Relaxed structures from a DFT study of interstitial H near the interface of Si3N4 on the polar faces of Al0.25Ga0.75N

They can include metastable forms and reference structures, such as a clean host or a free molecule. Learned potentials proposed many of the starting structures, and made any amorphous part.

A periodic cell (Al20Ga55H22N146Si50, charge +1), relaxed in r2SCAN:
293
Lattice="11.4786 0 0 -0.4415 11.4701 0 -0.3003 -0.2072 23.7841" pbc="T T T"
H 7.256 10.337 0.012
N 10.191 1.207 0.47
N 0.052 6.632 0.533
N 9.174 4.419 0.679
N 1.642 0.484 0.841
N 6.986 1.994 0.769
N 3.851 2.731 0.84
N 0.737 3.518 0.835
N 6.1 5.047 0.761
N 2.127 8.924 0.818
N 10.568 9.704 0.796
N 4.303 11.089 0.776
N 3.104 5.822 0.919
N 8.313 7.39 0.909
N 5.246 8.054 0.9
N 7.462 10.435 0.995
Ga 8.734 2.512 1.247
Ga 10.15 7.876 1.322
Al 9.24 10.973 1.308
Ga 6.539 0.292 1.429
Al 0.371 1.693 1.39
Ga 5.721 3.219 1.425
Ga 2.578 4.122 1.446
Ga 10.946 4.891 1.408
Ga 7.844 5.597 1.448
Al 4.764 6.285 1.445
Ga 1.797 7.069 1.367
Al 0.845 10.228 1.367
Ga 3.375 0.904 1.452
Ga 6.988 8.644 1.538
Ga 3.905 9.337 1.494
N 8.792 2.525 3.248
N 9.227 10.949 3.221
N 0.362 1.756 3.276
N 10.968 4.855 3.31
N 10.112 7.858 3.278
N 0.87 10.114 3.28
N 6.527 0.221 3.368
N 3.485 0.967 3.377
N 5.668 3.335 3.363
N 2.576 4.069 3.387
N 7.83 5.562 3.365
N 4.824 6.34 3.362
N 1.739 7.129 3.357
N 6.95 8.624 3.443
N 3.899 9.333 3.413
Ga 1.687 0.457 3.949
Ga 10.092 1.247 3.948
Ga 7.001 2.023 3.945
Al 3.043 5.844 3.925
Ga 10.556 9.666 3.916
Ga 3.903 2.771 3.989
Ga 0.809 3.53 3.97
Ga 9.202 4.298 3.955
Al 6.091 5.075 3.978
Ga -0.029 6.623 3.989
Ga 8.339 7.359 3.975
Al 5.218 8.089 4.012
Al 2.136 8.877 3.982
Ga 7.456 10.443 3.969
Ga 4.347 11.153 4.036
N 2.999 5.853 5.844
N 1.696 0.469 5.899
N 10.099 1.236 5.892
N 6.99 1.967 5.904
N 3.896 2.76 5.924
N 0.778 3.552 5.916
N 9.254 4.308 5.899
N 6.109 5.054 5.857
N -0.028 6.568 5.934
N 8.34 7.371 5.906
N 5.192 8.139 5.888
N 2.162 8.865 5.883
N 10.543 9.663 5.866
N 7.425 10.464 5.916
N 4.37 11.14 5.98
Al 6.55 0.22 6.535
Ga 8.764 2.508 6.519
Ga 5.671 3.27 6.537
Ga 2.571 4.061 6.528
Al 10.985 4.811 6.523
Ga 7.877 5.568 6.5
Ga 4.775 6.33 6.52
Al 1.723 7.106 6.49
Ga 10.117 7.885 6.529
Ga 6.978 8.651 6.505
Al 3.893 9.374 6.522
Ga 9.214 10.922 6.542
Ga 3.458 0.975 6.571
Ga 0.385 1.748 6.566
Ga 0.833 10.151 6.557
N 6.539 0.22 8.434
N 10.994 4.796 8.416
N 7.83 5.559 8.431
N 1.729 7.103 8.377
N 6.947 8.63 8.445
N 3.923 9.335 8.409
N 3.425 1.008 8.527
N 0.42 1.706 8.53
N 8.76 2.507 8.456
N 5.633 3.289 8.491
N 2.613 4.012 8.483
N 4.829 6.321 8.475
N 10.11 7.918 8.468
N 0.849 10.197 8.523
N 9.215 10.919 8.491
Ga 9.202 4.317 9.031
Ga -0.036 6.609 9.027
Ga 8.318 7.366 9.016
Al 5.224 8.096 9.03
Ga 10.089 1.239 9.114
Ga 6.982 2.002 9.095
Al 3.901 2.763 9.107
Ga 0.844 3.523 9.136
Al 6.11 5.038 9.052
Ga 3.022 5.821 9.091
Ga 2.157 8.862 9.115
Ga 7.43 10.412 9.085
Ga 4.312 11.138 9.068
Al 1.721 0.459 9.174
Ga 10.561 9.698 9.193
N 6.131 5.004 10.944
N -0.016 6.645 10.948
N 8.346 7.384 10.924
N 5.212 8.089 10.917
N 3.905 2.768 11.005
N 9.196 4.314 10.953
N 2.966 5.843 11.037
N 7.433 10.412 11.044
N 4.264 11.052 11.006
N 1.691 0.458 11.099
N 10.071 1.297 11.056
N 7.04 1.981 11.065
N 0.82 3.497 11.133
N 2.181 8.808 11.081
N 10.56 9.757 11.21
Ga 10.968 4.869 11.526
Ga 6.467 0.167 11.589
Al 8.787 2.58 11.58
Ga 5.673 3.232 11.632
Ga 7.862 5.622 11.582
Ga 4.785 6.274 11.556
Ga 10.1 7.903 11.603
Ga 6.985 8.598 11.564
Al 3.93 9.269 11.608
Ga 3.481 0.972 11.712
Al 0.354 1.709 11.658
Al 1.671 7.072 11.675
Ga 2.605 4.06 11.783
Ga 9.132 11.026 11.756
Ga 0.945 10.119 11.868
H 0.23 1.51 13.236
H 3.744 1.132 13.294
N 6.09 -0.003 13.42
N 8.939 2.942 13.389
N 10.793 5.199 13.453
N 8.074 5.769 13.499
N 5.006 6.106 13.455
N 1.395 7.148 13.548
N 9.993 7.817 13.497
N 6.979 8.282 13.453
N 4.058 8.69 13.558
N 5.576 3.139 13.728
N 2.954 4.269 13.659
N 9.018 -0.007 13.803
N 1.576 9.831 13.818
H 6.548 3.387 13.946
H -0.016 4.532 13.868
Si 9.146 4.563 13.934
Si 8.395 7.413 14.004
Si 5.488 7.615 14.041
H 4.262 9.626 13.95
Si -0.213 6.838 14.112
Si 4.557 4.652 14.211
H 0.44 2.647 14.288
Si 2.383 8.341 14.313
Si 5.595 1.335 14.438
H 9.316 10.966 14.351
Si 6.953 11.176 14.483
Si 8.831 1.716 14.565
N 0.55 3.381 15.003
N 7.251 1.378 15.145
Si 2.171 3.89 15.117
Si 0.895 10.601 15.11
N 1.521 0.803 15.385
N 10.668 10.641 15.533
N 9.203 4.319 15.605
N 3.367 2.731 15.715
N 8.464 7.851 15.714
N 4.652 0.455 15.773
N 10.087 1.83 15.773
N 5.686 7.646 15.756
N 6.585 10.169 15.79
N 4.71 4.829 15.948
N -0.381 6.785 15.868
Si 10.614 3.451 16.023
N 2.804 8.042 16.008
Si -0.108 0.803 16.131
Si 3.021 1.17 16.146
H 9.047 5.115 16.208
N 1.951 5.242 16.249
Si 7.033 8.579 16.291
Si 9.807 7.577 16.743
Si 4.369 7.922 16.746
Si 4.54 3.337 16.837
N 1.284 10.024 16.757
Si 5.262 10.854 16.771
H 6.417 2.053 16.916
Si 0.5 5.743 16.999
Si 3.443 5.386 17.052
Si -0.369 10.191 17.15
Si 2.507 9.158 17.446
N 4.244 9.568 17.394
N 11.076 4.194 17.471
N 5.699 2.357 17.582
H 6.808 6.041 17.688
N 2.595 1.344 17.803
N 10.303 8.906 17.794
N -0.154 0.308 17.864
N 9.401 6.426 17.939
N 6.859 0.109 18.03
N 4.047 6.695 17.954
N 7.078 8.751 18.009
N 3.496 3.996 18.063
H 2.022 0.609 18.188
H 8.757 2.134 18.44
N 0.607 6.731 18.443
Si 7.928 5.99 18.64
Si 7.365 10.341 18.73
Si 2.676 2.726 18.798
Si 10.055 3.876 18.899
Si 5.937 1.267 19.001
N 9.622 2.194 18.975
N 8.355 4.426 19.191
Si 10.567 6.498 19.22
N 2.106 8.835 19.191
Si 10.329 0.666 19.256
N 8.968 10.649 19.362
Si 10.11 9.28 19.492
Si 6.496 8.112 19.571
Si 4.27 6.275 19.668
N 4.981 -0.055 19.814
Si 1.605 7.253 19.787
N 1.303 3.012 19.863
N 10.928 4.961 19.934
N 3.782 2.314 20.023
N 5.428 4.909 20.011
N 2.56 5.841 20.131
N 7.5 6.854 20.102
N 4.888 7.916 20.13
N 6.396 2.48 20.225
N 9.908 7.755 20.172
N 6.63 9.744 20.173
Si 7.114 4.049 20.286
N 2.134 0.305 20.366
Si 1.713 10.044 20.43
Si 1.121 4.653 20.462
N -0.03 9.871 20.458
Si 3.768 0.739 20.648
Si 4.902 3.377 20.585
Si 4.782 9.732 20.652
Si 1.078 1.56 20.839
N 10.953 0.922 20.987
H -0.4 10.672 20.98
Si 8.7 7.365 21.318
N 0.715 7.344 21.418
H 0.162 8.202 21.379
N 3.135 9.884 21.528
Si 7.258 10.078 21.769
N 8.347 0.274 22.016
N 7.348 4.332 22.028
N 0.789 4.786 22.184
N 9.559 6.021 22.215
N 8.213 8.739 22.173
N 4.069 0.932 22.335
N 4.545 3.669 22.257
N 5.529 10.135 22.263
H 7.542 0.811 22.363
Si 9.774 1.246 22.371
N 10.073 3.031 22.371
H 5.48 6.169 22.384
N 1.585 2.162 22.451
Si -0.149 6.224 22.503
Si 8.945 4.418 22.692
Si 5.791 4.787 22.794
Si 4.053 10.809 22.814
Si 3.584 2.429 22.925
Si 0.285 3.353 22.908
H 1.483 1.332 23.118
H 1.916 8.678 23.582
H 10.192 9.464 23.557
H 7.951 7.347 23.683
H 4.975 7.908 23.664

A periodic cell (Al20Ga55H22N146Si50, charge +1), relaxed in r2SCAN:
293
Lattice="11.4786 0 0 -0.4415 11.4701 0 -0.3003 -0.2072 23.7841" pbc="T T T"
H 7.257 10.318 0.007
N 10.207 1.198 0.466
N 0.041 6.635 0.533
N 9.171 4.413 0.673
N 6.986 1.984 0.767
N 3.824 2.718 0.826
N 0.741 3.527 0.831
N 6.087 5.033 0.758
N 2.127 8.906 0.814
N 10.562 9.688 0.796
N 4.298 11.082 0.77
N 1.647 0.428 0.88
N 3.1 5.81 0.925
N 8.3 7.376 0.905
N 5.241 8.045 0.894
N 7.462 10.423 0.99
Ga 8.73 2.512 1.236
Ga 10.132 7.853 1.32
Al 9.237 10.969 1.3
Ga 6.547 0.283 1.418
Al 0.343 1.739 1.375
Ga 5.697 3.203 1.39
Ga 10.942 4.888 1.393
Ga 7.831 5.578 1.437
Al 4.762 6.273 1.44
Ga 1.788 7.045 1.364
Al 0.823 10.127 1.416
Ga 3.444 0.921 1.467
Ga 2.575 4.111 1.45
Ga 6.983 8.633 1.533
Ga 3.908 9.326 1.487
N 8.794 2.516 3.24
N 9.225 10.94 3.215
N 0.374 1.736 3.253
N 5.659 3.322 3.345
N 10.965 4.845 3.302
N 10.105 7.849 3.277
N 0.865 10.108 3.291
N 6.522 0.211 3.36
N 3.473 0.953 3.374
N 2.573 4.061 3.392
N 7.824 5.551 3.357
N 4.82 6.332 3.359
N 1.733 7.123 3.356
N 6.945 8.616 3.438
N 3.894 9.325 3.407
Ga 10.091 1.238 3.939
Ga 6.997 2.017 3.931
Ga 9.199 4.29 3.948
Al 3.04 5.837 3.923
Ga 10.539 9.653 3.924
Ga 1.685 0.45 3.972
Ga 3.902 2.768 3.99
Ga 0.806 3.525 3.964
Al 6.085 5.061 3.968
Ga -0.034 6.611 3.987
Ga 8.33 7.346 3.971
Al 5.215 8.079 4.009
Al 2.138 8.862 3.989
Ga 7.45 10.434 3.965
Ga 4.348 11.14 4.035
N 6.104 5.045 5.849
N 2.995 5.846 5.841
N 1.693 0.462 5.905
N 10.099 1.229 5.882
N 6.987 1.96 5.894
N 3.893 2.751 5.921
N 0.773 3.542 5.909
N 9.251 4.301 5.892
N -0.032 6.56 5.931
N 8.335 7.363 5.902
N 5.188 8.133 5.883
N 2.159 8.858 5.884
N 10.539 9.655 5.867
N 7.422 10.458 5.91
N 4.366 11.133 5.976
Al 6.548 0.215 6.531
Ga 8.76 2.502 6.512
Ga 5.67 3.263 6.534
Ga 2.568 4.054 6.525
Al 10.98 4.804 6.519
Ga 7.871 5.56 6.495
Ga 4.772 6.322 6.517
Al 1.719 7.098 6.49
Ga 10.111 7.875 6.529
Ga 6.975 8.645 6.503
Al 3.891 9.367 6.523
Ga 9.21 10.917 6.541
Ga 3.458 0.968 6.575
Ga 0.379 1.744 6.57
Ga 0.828 10.141 6.562
N 6.535 0.216 8.429
N 8.757 2.502 8.448
N 10.992 4.791 8.411
N 7.826 5.554 8.426
N 1.725 7.098 8.375
N 6.944 8.626 8.442
N 3.92 9.33 8.407
N 3.422 1.002 8.526
N 0.416 1.701 8.528
N 5.629 3.284 8.486
N 2.61 4.006 8.479
N 4.826 6.316 8.47
N 10.106 7.912 8.466
N 0.845 10.192 8.523
N 9.212 10.915 8.486
Ga 9.199 4.312 9.028
Al 6.106 5.033 9.05
Ga -0.04 6.603 9.026
Ga 8.314 7.36 9.014
Al 5.221 8.091 9.029
Ga 10.085 1.235 9.113
Ga 6.979 1.998 9.093
Al 3.898 2.759 9.107
Ga 0.84 3.519 9.137
Ga 3.02 5.816 9.09
Ga 2.154 8.856 9.117
Ga 7.427 10.408 9.084
Ga 4.309 11.133 9.069
Al 1.717 0.454 9.175
Ga 10.556 9.693 9.194
N 9.193 4.312 10.948
N 6.127 5.001 10.941
N -0.019 6.642 10.946
N 8.342 7.381 10.92
N 5.209 8.087 10.913
N 3.901 2.765 11.002
N 2.963 5.84 11.034
N 7.429 10.411 11.042
N 4.261 11.049 11.005
N 1.686 0.454 11.095
N 10.067 1.295 11.053
N 7.037 1.98 11.06
N 0.816 3.494 11.131
N 2.178 8.805 11.079
N 10.556 9.754 11.207
Ga 10.964 4.867 11.527
Ga 6.464 0.167 11.589
Al 8.784 2.579 11.579
Ga 5.669 3.23 11.632
Ga 7.859 5.62 11.581
Ga 4.782 6.272 11.555
Ga 10.097 7.9 11.602
Ga 6.982 8.596 11.562
Al 3.927 9.267 11.609
Ga 3.475 0.969 11.714
Al 0.35 1.706 11.657
Al 1.668 7.069 11.675
Ga 2.603 4.057 11.784
Ga 9.128 11.025 11.759
Ga 0.942 10.116 11.869
H 0.224 1.505 13.233
H 3.721 1.125 13.291
N 6.091 0.005 13.42
N 8.938 2.944 13.384
N 6.977 8.283 13.448
N 10.79 5.199 13.451
N 8.071 5.77 13.495
N 5.005 6.109 13.452
N 1.392 7.149 13.546
N 9.99 7.817 13.494
N 4.055 8.692 13.555
N 5.575 3.141 13.725
N 2.951 4.274 13.657
N 9.019 -0.005 13.8
N 1.573 9.831 13.812
H 6.548 3.392 13.942
H -0.019 4.533 13.87
Si 9.143 4.565 13.933
H 4.259 9.627 13.949
Si 8.392 7.415 14.003
Si 5.486 7.618 14.041
Si -0.216 6.84 14.113
Si 4.555 4.655 14.21
H 0.441 2.65 14.293
Si 2.38 8.342 14.313
Si 5.602 1.342 14.444
H 9.318 10.969 14.351
Si 6.954 11.18 14.482
Si 8.834 1.72 14.564
N 0.549 3.387 15.004
N 7.256 1.382 15.145
Si 2.17 3.896 15.118
Si 0.893 10.604 15.104
N 1.523 0.806 15.376
N 10.666 10.648 15.526
N 9.198 4.32 15.602
N 3.368 2.738 15.71
N 8.461 7.855 15.711
N 4.655 0.463 15.769
N 10.089 1.835 15.769
N 5.685 7.652 15.753
N 6.585 10.175 15.788
N 4.709 4.835 15.944
N -0.385 6.79 15.867
Si 10.612 3.457 16.025
N 2.803 8.045 16.005
Si -0.104 0.808 16.128
Si 3.021 1.176 16.141
H 9.037 5.114 16.206
N 1.948 5.25 16.247
Si 7.032 8.585 16.291
Si 9.802 7.582 16.743
Si 4.368 7.927 16.746
N 1.279 10.023 16.748
Si 4.539 3.344 16.837
Si 5.263 10.861 16.771
H 6.42 2.061 16.921
Si 0.497 5.75 17
Si 3.442 5.393 17.051
Si -0.372 10.196 17.144
Si 2.505 9.164 17.443
N 4.241 9.574 17.388
N 11.07 4.207 17.469
N 5.697 2.365 17.582
H 6.801 6.046 17.695
N 2.594 1.347 17.794
N 10.295 8.914 17.79
N -0.15 0.313 17.858
N 9.393 6.433 17.939
N 6.852 0.117 18.03
N 4.05 6.701 17.952
N 7.079 8.762 18.007
N 3.495 4.004 18.058
H 2.017 0.617 18.184
N 0.602 6.743 18.442
H 8.75 2.137 18.473
Si 7.923 5.992 18.645
Si 7.368 10.354 18.73
Si 2.666 2.733 18.788
Si 10.055 3.885 18.902
Si 5.923 1.274 19.004
N 9.631 2.203 18.979
N 8.349 4.428 19.195
Si 10.562 6.509 19.219
N 2.105 8.846 19.186
Si 10.349 0.679 19.26
N 8.972 10.666 19.361
Si 10.107 9.291 19.49
Si 6.496 8.122 19.568
Si 4.267 6.279 19.671
N 4.976 -0.058 19.816
N 1.288 3.028 19.823
Si 1.602 7.266 19.787
N 10.921 4.976 19.934
N 3.783 2.312 20.002
N 5.42 4.907 20.023
N 2.558 5.857 20.129
N 7.495 6.862 20.103
N 4.888 7.924 20.127
N 6.387 2.478 20.231
N 9.902 7.768 20.17
N 6.634 9.753 20.172
Si 7.102 4.047 20.287
N 2.131 0.315 20.369
Si 1.712 10.057 20.423
Si 1.119 4.658 20.459
N -0.033 9.885 20.452
Si 3.764 0.743 20.646
Si 4.885 3.374 20.604
Si 4.78 9.734 20.65
Si 1.113 1.6 20.886
N 10.976 0.935 20.991
H -0.395 10.707 20.951
Si 8.693 7.376 21.317
N 0.706 7.368 21.418
H 0.157 8.228 21.372
N 3.132 9.877 21.531
Si 7.262 10.093 21.764
N 8.358 0.288 22.011
N 7.34 4.325 22.031
N 0.775 4.822 22.18
N 9.544 6.031 22.216
N 8.215 8.753 22.177
H 7.55 0.833 22.336
N 4.046 0.935 22.337
Si 9.792 1.265 22.345
N 4.502 3.652 22.267
N 5.532 10.146 22.262
N 1.637 2.256 22.412
N 10.094 3.039 22.373
H 5.462 6.152 22.39
Si -0.163 6.24 22.49
Si 8.947 4.413 22.68
Si 5.76 4.761 22.785
Si 4.054 10.825 22.797
Si 3.425 2.422 22.884
Si 0.35 3.349 22.886
H 1.405 0.297 23.646
H 1.907 8.657 23.577
H 10.183 9.439 23.557
H 7.942 7.329 23.678
H 4.971 7.896 23.657

A periodic cell (Al20Ga55H22N146Si50, charge +1), relaxed in r2SCAN:
293
Lattice="11.4786 0 0 -0.4415 11.4701 0 -0.3003 -0.2072 23.7841" pbc="T T T"
H 7.316 10.3 0.007
N 10.205 1.2 0.461
N 0.045 6.632 0.537
N 9.173 4.408 0.674
N 6.984 1.975 0.751
N 3.824 2.731 0.834
N 0.75 3.524 0.83
N 6.098 5.024 0.767
N 2.135 8.896 0.829
N 10.575 9.685 0.808
N 4.312 11.068 0.77
N 1.668 0.421 0.876
N 3.106 5.804 0.922
N 8.312 7.372 0.913
N 5.251 8.037 0.904
N 7.48 10.418 0.995
Ga 8.74 2.499 1.237
Al 0.418 1.675 1.337
Ga 10.149 7.863 1.331
Al 9.261 10.966 1.31
Ga 6.558 0.274 1.423
Ga 5.699 3.19 1.403
Ga 10.949 4.874 1.401
Ga 7.844 5.577 1.45
Ga 1.795 7.047 1.372
Al 0.853 10.194 1.395
Ga 3.369 0.902 1.464
Ga 2.567 4.115 1.475
Al 4.766 6.265 1.451
Ga 6.996 8.629 1.542
Ga 3.906 9.313 1.506
N 8.793 2.513 3.238
N 9.235 10.938 3.223
N 0.372 1.747 3.25
N 10.969 4.843 3.307
N 10.111 7.845 3.285
N 0.872 10.087 3.304
N 6.534 0.206 3.361
N 3.497 0.957 3.385
N 5.668 3.319 3.351
N 2.578 4.06 3.408
N 7.83 5.548 3.366
N 4.826 6.327 3.367
N 1.742 7.113 3.363
N 6.953 8.613 3.445
N 3.903 9.32 3.419
Ga 1.689 0.445 3.936
Ga 10.106 1.241 3.933
Ga 7.004 2.012 3.937
Al 3.045 5.833 3.936
Ga 10.557 9.652 3.925
Ga 3.909 2.76 3.994
Ga 0.806 3.513 3.966
Ga 9.205 4.285 3.951
Al 6.092 5.058 3.974
Ga -0.028 6.609 3.99
Ga 8.34 7.345 3.977
Al 5.223 8.076 4.016
Al 2.139 8.858 3.993
Ga 7.464 10.433 3.969
Ga 4.354 11.142 4.037
N 1.699 0.461 5.894
N 10.104 1.229 5.883
N 6.992 1.958 5.899
N 3.9 2.752 5.929
N 0.778 3.542 5.915
N 9.257 4.299 5.895
N 6.11 5.043 5.855
N 3.002 5.845 5.852
N -0.026 6.559 5.937
N 8.341 7.361 5.909
N 5.196 8.13 5.89
N 2.167 8.854 5.891
N 10.544 9.653 5.873
N 7.428 10.457 5.915
N 4.374 11.13 5.981
Al 6.553 0.213 6.533
Ga 8.768 2.499 6.513
Ga 5.675 3.26 6.537
Ga 2.572 4.052 6.527
Al 10.986 4.802 6.521
Ga 7.878 5.558 6.497
Ga 4.779 6.32 6.521
Al 1.724 7.097 6.494
Ga 10.119 7.875 6.53
Ga 6.982 8.644 6.505
Al 3.897 9.365 6.524
Ga 9.218 10.918 6.539
Ga 3.46 0.965 6.568
Ga 0.388 1.739 6.562
Ga 0.836 10.145 6.554
N 6.541 0.216 8.433
N 10.996 4.791 8.415
N 7.831 5.554 8.43
N 1.73 7.098 8.381
N 6.949 8.627 8.445
N 3.925 9.331 8.411
N 3.427 1.003 8.526
N 0.422 1.701 8.529
N 8.762 2.502 8.452
N 5.635 3.285 8.491
N 2.614 4.007 8.484
N 4.831 6.316 8.476
N 10.111 7.913 8.47
N 0.851 10.194 8.523
N 9.217 10.916 8.488
Ga 9.204 4.312 9.028
Al 6.112 5.034 9.05
Ga -0.036 6.604 9.027
Ga 8.319 7.361 9.013
Al 5.226 8.092 9.029
Ga 10.092 1.236 9.111
Ga 6.985 1.998 9.092
Al 3.902 2.759 9.104
Ga 0.845 3.519 9.134
Ga 3.024 5.816 9.09
Ga 2.158 8.859 9.114
Ga 7.433 10.409 9.081
Ga 4.313 11.135 9.065
Al 1.723 0.456 9.173
Ga 10.563 9.694 9.188
N 6.131 5.004 10.942
N -0.015 6.644 10.948
N 8.346 7.384 10.921
N 5.213 8.089 10.915
N 3.906 2.768 11.004
N 9.196 4.314 10.95
N 2.967 5.843 11.037
N 7.435 10.412 11.042
N 4.265 11.051 11.005
N 1.695 0.459 11.101
N 10.073 1.297 11.055
N 7.042 1.981 11.063
N 0.82 3.497 11.133
N 2.181 8.808 11.081
N 10.562 9.757 11.207
Ga 10.968 4.869 11.524
Ga 6.469 0.166 11.584
Al 8.788 2.58 11.577
Ga 5.674 3.234 11.628
Ga 7.863 5.622 11.578
Ga 4.785 6.274 11.553
Ga 10.101 7.903 11.599
Ga 6.985 8.598 11.56
Al 3.93 9.27 11.605
Ga 3.486 0.973 11.708
Al 0.354 1.71 11.657
Al 1.672 7.072 11.675
Ga 2.605 4.06 11.781
Ga 9.133 11.027 11.752
Ga 0.945 10.12 11.865
H 0.229 1.512 13.236
H 3.774 1.143 13.296
N 6.089 -0.004 13.415
N 8.938 2.947 13.385
N 6.976 8.287 13.45
N 10.791 5.204 13.451
N 8.071 5.774 13.494
N 5.004 6.113 13.452
N 1.394 7.154 13.548
N 9.991 7.822 13.494
N 4.055 8.696 13.556
N 5.573 3.147 13.723
N 2.95 4.276 13.659
N 9.015 0 13.802
N 1.574 9.838 13.816
H 6.546 3.393 13.945
H -0.018 4.538 13.867
Si 9.143 4.569 13.93
H 4.261 9.632 13.945
Si 8.393 7.418 13.998
Si 5.485 7.621 14.038
Si -0.215 6.844 14.11
Si 4.555 4.659 14.206
H 0.439 2.655 14.289
Si 2.381 8.348 14.311
Si 5.583 1.338 14.422
H 9.314 10.975 14.35
Si 6.95 11.184 14.479
Si 8.825 1.724 14.562
N 0.548 3.388 15.005
N 7.243 1.385 15.138
Si 2.169 3.898 15.117
Si 0.891 10.609 15.106
N 1.52 0.811 15.386
N 10.663 10.652 15.528
N 9.195 4.325 15.599
N 3.368 2.74 15.713
N 8.461 7.86 15.708
N 4.648 0.46 15.767
N 10.081 1.839 15.771
N 5.681 7.656 15.754
N 6.582 10.178 15.787
N 4.708 4.84 15.943
N -0.384 6.795 15.866
Si 10.608 3.461 16.02
N 2.804 8.053 16.008
Si -0.112 0.813 16.127
Si 3.021 1.178 16.144
H 9.04 5.122 16.201
N 1.948 5.25 16.253
Si 7.031 8.588 16.285
Si 9.801 7.586 16.739
Si 4.367 7.933 16.748
Si 4.542 3.349 16.831
N 1.275 10.027 16.752
Si 5.257 10.862 16.762
H 6.409 2.05 16.895
Si 0.494 5.752 16.999
Si 3.444 5.396 17.05
Si -0.376 10.201 17.145
Si 2.501 9.167 17.442
N 4.239 9.58 17.401
N 11.064 4.211 17.464
N 5.703 2.366 17.571
H 6.795 6.052 17.686
N 2.603 1.346 17.804
N 10.292 8.918 17.79
N -0.153 0.318 17.861
N 9.389 6.437 17.933
N 6.852 0.118 18.025
N 4.05 6.705 17.954
N 7.079 8.763 18.003
N 3.505 4.006 18.06
H 1.965 0.645 18.156
H 8.773 2.135 18.409
N 0.597 6.743 18.443
Si 7.918 5.996 18.635
Si 7.369 10.354 18.721
Si 2.653 2.747 18.78
Si 10.048 3.887 18.895
Si 5.954 1.29 18.988
N 9.621 2.205 18.969
N 8.34 4.43 19.183
Si 10.554 6.511 19.215
N 2.097 8.848 19.188
Si 10.342 0.687 19.263
N 8.966 10.669 19.361
Si 10.097 9.293 19.489
Si 6.498 8.123 19.564
Si 4.26 6.286 19.671
N 4.997 -0.024 19.842
N 1.262 3.038 19.793
Si 1.592 7.265 19.791
N 10.905 4.979 19.931
N 3.745 2.332 20.034
N 5.412 4.913 20.023
N 2.554 5.86 20.13
N 7.49 6.859 20.099
N 4.888 7.934 20.126
N 6.379 2.489 20.219
N 9.893 7.768 20.166
N 6.63 9.759 20.163
N 2.097 0.311 20.346
Si 7.104 4.06 20.288
Si 1.686 10.046 20.421
Si 1.099 4.664 20.457
N -0.051 9.885 20.461
Si 3.72 0.74 20.572
Si 4.886 3.379 20.59
Si 4.789 9.74 20.635
Si 1.09 1.624 20.871
N 10.969 0.946 20.986
H -0.406 10.708 20.964
Si 8.691 7.372 21.317
N 0.699 7.377 21.415
H 0.147 8.234 21.37
N 3.136 9.88 21.522
Si 7.285 10.103 21.75
N 8.364 0.29 22.011
N 7.348 4.322 22.028
N 0.765 4.838 22.175
N 9.541 6.036 22.217
N 8.207 8.752 22.164
N 5.546 10.168 22.244
N 4.551 3.601 22.271
H 7.57 0.815 22.396
N 3.786 0.856 22.377
Si 9.803 1.262 22.372
N 1.649 2.324 22.37
N 10.101 3.043 22.372
H 5.442 6.118 22.387
Si -0.167 6.252 22.503
H 2.834 0.505 22.602
Si 8.956 4.412 22.687
Si 5.784 4.745 22.805
Si 4.075 10.726 22.829
Si 3.373 2.522 22.911
Si 0.344 3.368 22.894
H 1.909 8.653 23.593
H 10.219 9.453 23.568
H 7.955 7.316 23.686
H 4.978 7.872 23.667
